First-principles data

monoclinic HfO2 (P21/c), C on O's site, charge -2, at a 4-fold site of O, C1 symmetry by HSE06 at r2SCAN's lattice → mean separation of the defect's carbon atom from 4 neighbouring hafnium atoms 2.114 angstrom